r2SCAN gives Ti2MnPd9 [P4/mmm] a local magnetic moment on Ti of -0.06 μ_B and a local magnetic moment on Mn of 4.22 μ_B. r2SCAN predicts that MgNi2Si2 [I4/mmm] has an average volume per atom of 14 Å^3/atom.